1. V2AlC (No. 194), Nb_V center: r²SCAN magnetic moment on the Nb atom 0 μB, trace of the relaxation volume tensor 6.1 Å^3, nearest Nb–C separation 2.12 Å, nearest Nb–Al separation 2.74 Å